1. HfO2/SiO2/Si0.5Ge0.5(001) (channel strained to Si), Si dangling bond (backed by two Si and one Ge) (charge -1; 0.2 Å into the Si0.5Ge0.5 from the Si0.5Ge0.5/SiO2 interface at the channel's upper face; nearest its centre are Si at 0.0 Å, Si at 2.4 Å and Si at 2.4 Å) in a stack: PBEsol on HSE06 geometries (remark: atoms' shifts narrowly missed their lab check; one small model of the interface; the alloy is an ordered stand-in) change in initial-state Si 2p binding energy caused by the defect at one atom 0.0 Å from its centre -0.94 eV, defect-induced Si 2p BE shift without final-state effects (one atom 2.4 Å from the defect center, lower signed value of the 2 site types there) -0.50 eV, initial-state Si 2p core-electron binding energy shift (ΔCEBE) induced by the defect on one atom lying 2.4 Å from its centre, the higher in value of 2 classes at that radius -0.40 eV, change in initial-state Ge 2p binding energy caused by the defect at one atom 2.5 Å from its centre -0.44 eV, change in initial-state O 1s binding energy caused by the defect at one atom 3.4 Å from its centre -0.43 eV, change in initial-state Si 2p binding energy caused by the defect at one atom 3.8 Å from its centre -0.29 eV
2. a-SiO2/a-InGaZnO4 stack, O vacancy with added N (charge -1; at the interface; nearest its centre are N at 0.0 Å, Si at 1.7 Å and Ga at 1.9 Å) in a stack: PBEsol on HSE06 geometries (remark: atoms' shifts narrowly missed their lab check; one small model of the interface; includes a wider rearrangement of the stack) change in initial-state Si 2p binding energy caused by the defect at one atom 3.6 Å from its centre -0.26 eV, defect-induced O 1s BE shift without final-state effects (one atom 3.6 Å from the defect center, lower signed value of the 2 site types there) -0.45 eV, initial-state O 1s core-electron binding energy shift (ΔCEBE) induced by the defect on one atom lying 3.6 Å from its centre, the higher in value of 2 classes at that radius 0.12 eV
3. a-ZrO2/a-SiO2 stack, interstitial H (charge -1; 0.4 Å into the amorphous SiO2 from the interface; nearest its centre are H at 0.0 Å, Zr at 1.8 Å and O at 2.6 Å) in a stack: PBEsol on HSE06 geometries (remark: atoms' shifts narrowly missed their lab check; one small model of the interface; includes a wider rearrangement of the stack) change in initial-state Si 2p binding energy caused by the defect at one atom 3.0 Å from its centre -0.29 eV, defect-induced O 1s BE shift without final-state effects (one atom 3.0 Å from the defect center, lower signed value of the 2 site types there) -0.28 eV, initial-state O 1s core-electron binding energy shift (ΔCEBE) induced by the defect on one atom lying 3.0 Å from its centre, the higher in value of 2 classes at that radius -0.10 eV, change in initial-state Si 2p binding energy caused by the defect at one atom 3.2 Å from its centre -0.38 eV, defect-induced O 1s core-level binding energy shift (initial-state approximation, mean of 2 atoms at 3.2 Å from the defect centre) -0.21 eV, change in initial-state Si 2p binding energy caused by the defect at one atom 3.4 Å from its centre 0.16 eV
4. Si(001)–Si4O5N2 interface, Si dangling bond (backed by three Si, a model of the Pb1 centre) with added O (charge +1; 0.5 Å into the Si from the interface; nearest its centre are O at 0.8 Å, Si at 0.8 Å and Si at 2.4 Å) in a stack: PBEsol on HSE06 geometries (remark: atoms' shifts narrowly missed their lab check; one small model of the interface) change in initial-state Si 2p binding energy caused by the defect at one atom 0.8 Å from its centre 1.43 eV, change in initial-state Si 2p binding energy caused by the defect at one atom 2.4 Å from its centre 0.75 eV, defect-induced Si 2p BE shift without final-state effects (one atom 2.7 Å from the defect center, lower signed value of the 2 site types there) 0.23 eV, initial-state Si 2p core-electron binding energy shift (ΔCEBE) induced by the defect on one atom lying 2.7 Å from its centre, the higher in value of 2 classes at that radius 0.29 eV, change in initial-state N 1s binding energy caused by the defect at one atom 3.1 Å from its centre 0.18 eV, change in initial-state Si 2p binding energy caused by the defect at one atom 3.1 Å from its centre 0.53 eV
5. pseudomorphic Si0.5Ge0.5 layer on the Si(001) substrate, Ge vacancy (charge -1; spin moment 1 μB; 7.8 Å into the Si0.5Ge0.5 from the interface; nearest its centre are Si at 1.9 Å, Si at 2.0 Å and Ge at 2.0 Å) in a stack: PBEsol on HSE06 geometries (remark: atoms' shifts narrowly missed their lab check; one small model of the interface) defect-induced Si 2p core-level binding energy shift (initial-state approximation, mean of 2 atoms at 3.7 Å from the defect centre) -0.14 eV, defect-induced Si 2p core-level binding energy shift (initial-state approximation, mean of 3 atoms at 3.8 Å from the defect centre) -0.22 eV, change in initial-state Ge 2p binding energy caused by the defect at one atom 3.8 Å from its centre -0.23 eV, change in initial-state Si 2p binding energy caused by the defect at one atom 3.9 Å from its centre -0.34 eV, defect-induced Ge 2p core-level binding energy shift (initial-state approximation, mean of 2 atoms at 3.9 Å from the defect centre) -0.34 eV, change in initial-state Ge 2p binding energy caused by the defect at one atom 4.0 Å from its centre -0.33 eV
6. nitrided SiO2 on 4H-SiC(11-20), C on Si's site (charge 0; 2.3 Å into the 4H-SiC from the interface; nearest its centre are C at 0.0 Å, N at 1.6 Å and C at 1.6 Å) in a stack: PBEsol on HSE06 geometries (remark: atoms' shifts narrowly missed their lab check; one small model of the interface) defect-induced initial-state Si 2p binding-energy shift averaged over 2 atoms 3.1 Å from the defect center (lower-valued of 2 site types at that distance) -0.03 eV, initial-state Si 2p core-electron binding energy shift (ΔCEBE) induced by the defect on one atom lying 3.1 Å from its centre, the higher in value of 2 classes at that radius 0.03 eV, change in initial-state C 1s binding energy caused by the defect at one atom 3.2 Å from its centre -0.12 eV, change in initial-state Si 2p binding energy caused by the defect at one atom 3.2 Å from its centre 0.08 eV
7. nitrided SiO2/Si(001), regular Si-Si bond with added NH (charge 0; 0.8 Å into the Si from the interface; nearest its centre are N at 0.0 Å, H at 1.0 Å and Si at 1.7 Å) in a stack: PBEsol on HSE06 geometries (remark: atoms' shifts narrowly missed their lab check; one small model of the interface) defect-induced Si 2p core-level binding energy shift (initial-state approximation, mean of 2 atoms at 1.7 Å from the defect centre) -0.04 eV, change in initial-state N 1s binding energy caused by the defect at one atom 2.7 Å from its centre -0.19 eV, change in initial-state O 1s binding energy caused by the defect at one atom 2.7 Å from its centre -0.01 eV, change in initial-state O 1s binding energy caused by the defect at one atom 2.8 Å from its centre 0.00 eV, defect-induced Si 2p core-level binding energy shift (initial-state approximation, mean of 2 atoms at 3.0 Å from the defect centre) -0.11 eV, change in initial-state Si 2p binding energy caused by the defect at one atom 3.2 Å from its centre 0.13 eV
8. SiO2 on Si0.75Ge0.25(110) strained to Si, Si dangling bond (backed by three Si, a centre of the Pb family) (charge 0; spin moment 1 μB; 0.8 Å into the Si0.75Ge0.25 from the interface; nearest its centre are Si at 0.0 Å, Si at 2.3 Å and Si at 2.3 Å) in a stack: PBEsol on HSE06 geometries (remark: atoms' shifts narrowly missed their lab check; one small model of the interface) defect-induced Si 2p core-level binding energy shift (initial-state approximation, mean of 3 atoms at 3.8 Å from the defect centre) 0.01 eV, change in initial-state Ge 2p binding energy caused by the defect at one atom 3.8 Å from its centre 0.01 eV, defect-induced Ge 2p core-level binding energy shift (initial-state approximation, mean of 2 atoms at 3.9 Å from the defect centre) 0.00 eV, change in initial-state O 1s binding energy caused by the defect at one atom 3.9 Å from its centre -0.02 eV, change in initial-state Si 2p binding energy caused by the defect at one atom 3.9 Å from its centre 0.00 eV